Calculated properties

We ran PBEsol on r2SCAN geometries on Li diffusion by exchange with a vacancy in Ni₂Al₃ intermetallic in P3̄m1 (substitutional on the Ni site, paired with V_Ni) (remark: the same calculation in r2SCAN missed its lab check; the whole cell distorts, so it may depend on the cell's size) and found that its Q at fixed vacancy concentration is 2.44 eV. We ran r2SCAN on Li diffusion by exchange with a vacancy in iridium oxide IrO₂ in P4₂/mnm (substitutional on the Ir site, paired with V_Ir) (remark: this method missed its lab check; a structure wasn't relaxed in its final electronic state) and found that its Q at fixed vacancy concentration is 4.26 eV. When Mn diffusion by exchange with a vacancy in Ru₂Al₃ intermetallic in I4/mmm (substitutional on the Ru site, paired with V_Ru) is calculated with optB86b-vdW on r2SCAN geometries (remark: the same calculation in r2SCAN missed its lab check; an upper bound), the Q at fixed vacancy concentration is 3.06 eV. We ran RPBE on r2SCAN geometries on Co diffusion by exchange with a vacancy in zirconium silicide ZrSi₂ in Cmcm (on Zr's site, paired with a Zr vacancy, axes c < a < b) (remark: the same calculation in r2SCAN missed its lab check) and found that its Q at fixed vacancy concentration is 2.79 eV. We ran PBEsol on r2SCAN geometries on Pd diffusion by exchange with a vacancy in niobium silicide NbSi₂ in P6₂22 (substitutional on the Si site, paired with V_Si) (remark: the same calculation in r2SCAN missed its lab check) and found that its Q at fixed vacancy concentration is 0.65 eV. We ran RPBE on r2SCAN geometries on Ru migration by the vacancy mechanism in ScAl in Pm-3m (starting from Ru on Sc's site and a vacancy of Sc, whose lowest pair has Ru moved to Al's site) (remark: the same calculation in r2SCAN missed its lab check; the whole cell distorts, so it may depend on the cell's size; may not be converged with the cell's size; an upper bound) and found that its Q at fixed vacancy concentration is 1.10 eV. We ran RPBE on r2SCAN geometries on Cu diffusion by exchange with a vacancy in OsAl intermetallic in Pm3̄m (substitutional on the Al site, paired with V_Al) (remark: the same calculation in r2SCAN missed its lab check; an upper bound; a lower path may be missing) and found that its Q at fixed vacancy concentration is 2.83 eV. We ran RPBE on r2SCAN geometries on Li diffusion by exchange with a vacancy in Ti₂CN in I4₁/amd (alloy with ordered site occupancy, diffusing atom at a Ti lattice site, forming a pair with a missing Ti atom) (remark: the same calculation in r2SCAN missed its lab check) and found that its Q at fixed vacancy concentration is 3.60 eV. When Ir migration by the vacancy mechanism in Ti5Si3 in P63/mcm (on Ti's site, paired with a vacancy of Ti) is calculated with r2SCAN (remark: this method missed its lab check), the Q at fixed vacancy concentration is 2.71 eV. We ran optB86b-vdW on r2SCAN geometries on Na diffusion by exchange with a vacancy in molybdenum carbide Mo₂C in Pbcn (on the Mo site, paired with a V_Mo, axes a < c < b) (remark: the same calculation in r2SCAN missed its lab check) and found that its Q at fixed vacancy concentration is 2.64 eV. When In diffusion by exchange with a vacancy in NbAl₃ intermetallic in I4/mmm (substitutional on the Al site, paired with V_Al) is calculated with RPBE on r2SCAN geometries (remark: the same calculation in r2SCAN missed its lab check), the Q at fixed vacancy concentration is 0.72 eV. When Ag migration by the vacancy mechanism in NiSi2 in Fm-3m (starting from Ag on Ni's site and a vacancy of Ni, whose lowest pair has Ag moved to Si's site) is calculated with RPBE on r2SCAN geometries (remark: the same calculation in r2SCAN missed its lab check; an upper bound), the Q at fixed vacancy concentration is 2.25 eV. When Sc migration by the vacancy mechanism in IrAl in Pm-3m (on Ir's site, paired with a vacancy of Ir) is calculated with optB86b-vdW on r2SCAN geometries (remark: the same calculation in r2SCAN missed its lab check; may not be converged with the cell's size; an upper bound), the Q at fixed vacancy concentration is 4.32 eV. When Cd migration by the vacancy mechanism in TiB2 in P6/mmm (on Ti's site, paired with a vacancy of Ti) is calculated with RPBE on r2SCAN geometries (remark: the same calculation in r2SCAN missed its lab check; may not be converged with the cell's size), the Q at fixed vacancy concentration is 5.11 eV. We ran r2SCAN on Au diffusion by exchange with a vacancy in ruthenium silicide RuSi in Pm3̄m (substitutional on the Si site, paired with V_Si) (remark: this method missed its lab check; may not be converged with the cell's size) and found that its Q at fixed vacancy concentration is 2.38 eV. When Si diffusion by exchange with a vacancy in zirconium boride ZrB₂ in P6/mmm (substitutional on the Zr site, paired with V_Zr) is calculated with optB86b-vdW on r2SCAN geometries (remark: the same calculation in r2SCAN missed its lab check; may not be converged with the cell's size), the Q at fixed vacancy concentration is 3.43 eV. When Ag diffusion by exchange with a vacancy in vanadium nitride VN in P6̄m2 (on the V sublattice, in a pair with one V vacancy) is calculated with PBEsol on r2SCAN geometries (remark: the same calculation in r2SCAN missed its lab check; a structure wasn't relaxed in its final electronic state), the Q at fixed vacancy concentration is 2.46 eV. We ran r2SCAN on Sn diffusion by exchange with a vacancy in hafnium boride HfB₂ in P6/mmm (substitutional on the Hf site, paired with V_Hf) (remark: this method missed its lab check; may not be converged with the cell's size; an upper bound) and found that its Q at fixed vacancy concentration is 5.06 eV. We ran optB86b-vdW on r2SCAN geometries on Sc diffusion by exchange with a vacancy in tantalum carbide Ta₂C in P3̄m1 (substitutional on the Ta site, paired with V_Ta) (remark: the same calculation in r2SCAN missed its lab check) and found that its Q at fixed vacancy concentration is 2.96 eV. When Os migration by the vacancy mechanism in Ni2Si in Pnma (on Ni's site, paired with a vacancy of Ni, axes b < a < c) is calculated with RPBE on r2SCAN geometries (remark: the same calculation in r2SCAN missed its lab check), the Q at fixed vacancy concentration is 1.42 eV. We ran optB86b-vdW on r2SCAN geometries on Co diffusion by exchange with a vacancy in RhAl intermetallic in Pm3̄m (substitutional on the Rh site, paired with V_Rh) (remark: the same calculation in r2SCAN missed its lab check; an upper bound) and found that its Q at fixed vacancy concentration is 3.31 eV. We ran r2SCAN on Ni diffusion by exchange with a vacancy in RuTi intermetallic in Pm3̄m (substitutional on the Ru site, paired with V_Ru) (remark: this method missed its lab check; an upper bound) and found that its Q at fixed vacancy concentration is 4.07 eV. When Au diffusion by exchange with a vacancy in titanium silicide TiSi in Pnma (replacing silicon, paired with a silicon vacancy, with b < c < a) is calculated with r2SCAN (remark: this method missed its lab check), the Q at fixed vacancy concentration is 3.03 eV. When La diffusion by exchange with a vacancy in titanium carbide TiC in Fm3̄m (substitutional on the Ti site, paired with V_Ti) is calculated with PBEsol on r2SCAN geometries (remark: the same calculation in r2SCAN missed its lab check; a lower path may be missing), the Q at fixed vacancy concentration is 1.93 eV. When Ca diffusion by exchange with a vacancy in cobalt silicide CoSi₂ in Fm3̄m (substitutional on the Si site, paired with V_Si) is calculated with optB86b-vdW on r2SCAN geometries (remark: the same calculation in r2SCAN missed its lab check; an upper bound), the Q at fixed vacancy concentration is 0.31 eV. We ran PBEsol on r2SCAN geometries on Nb diffusion by exchange with a vacancy in molybdenum silicide Mo₃Si in Pm3̄n (substitutional on the Mo site, paired with V_Mo) (remark: the same calculation in r2SCAN missed its lab check) and found that its Q at fixed vacancy concentration is 3.23 eV. We ran optB86b-vdW on r2SCAN geometries on Cu diffusion by exchange with a vacancy in tantalum nitride TaN in P6̄2m (substitutional on the Ta site, paired with V_Ta) (remark: the same calculation in r2SCAN missed its lab check; may not be converged with the cell's size) and found that its Q at fixed vacancy concentration is 3.88 eV. We ran optB86b-vdW on r2SCAN geometries on Fe migration by the vacancy mechanism in TaB2 in P6/mmm (on Ta's site, paired with a vacancy of Ta) (remark: the same calculation in r2SCAN missed its lab check; an upper bound) and found that its Q at fixed vacancy concentration is 4.81 eV. We ran PBEsol on r2SCAN geometries on Y diffusion by exchange with a vacancy in tantalum silicide TaSi₂ in P6₂22 (substitutional on the Ta site, paired with V_Ta) (remark: the same calculation in r2SCAN missed its lab check; an upper bound) and found that its Q at fixed vacancy concentration is 5.56 eV. We ran r2SCAN on Os diffusion by exchange with a vacancy in tungsten carbide WC in P6̄m2 (substitutional on the W site, paired with V_W) (remark: this method missed its lab check) and found that its Q at fixed vacancy concentration is 3.98 eV. We ran RPBE on r2SCAN geometries on Y diffusion by exchange with a vacancy in TiAl₃ intermetallic in I4/mmm (substitutional on the Al site, paired with V_Al) (remark: the same calculation in r2SCAN missed its lab check) and found that its Q at fixed vacancy concentration is 0.99 eV. We ran optB86b-vdW on r2SCAN geometries on Fe diffusion by exchange with a vacancy in niobium nitride Nb₄N₃ in I4/mmm (substitutional on the Nb site, paired with V_Nb) (remark: the same calculation in r2SCAN missed its lab check) and found that its Q at fixed vacancy concentration is 3.07 eV.